Calculated properties

cubic yttrium(III) oxide (space group Ia3̄), substitutional calcium on the yttrium site next to substitutional nitrogen on the oxygen site (Ca_Y–N_O), C1 geometry, q = +3
functional: r2SCAN
mean distance from N to 2 O neighbours (for the defect's N): 1.372 Å
net spin moment: 1 μB